DFT results

compound, symmetry, system, functional, remark, result
beta-antimony tetroxide(001), -, 6.5 Å thick layer, DFT (LDA), -, work function 5.2 eV
Rh₈VW₃, C2/m, -, SOGGA11, doubtful: it includes the strain energy of another functional's geometry, enthalpy of mixing ΔH_mix from the I4/mmm end members WRh₂ and VRh₂ -0.555 meV per atom
Hg4BeSTe4, Cm, -, r2SCAN0, -, theoretical E_gap 0.7 eV
MnFeSi2, P21, -, PET-OMat-S (machine-learned potential), -, volume per atom 11 Å³ per atom